Q: What does DFT (r2SCAN) give for HgSe [I-43m]?
A: The density of states within about 0.2 eV of the Fermi level is 0.135 states/eV per atom.

Task: estimate the SevenNet-0 (machine-learned potential) result for VCo5Cu2 [I4/mmm].
Answer: volume 11.3 Å³ per atom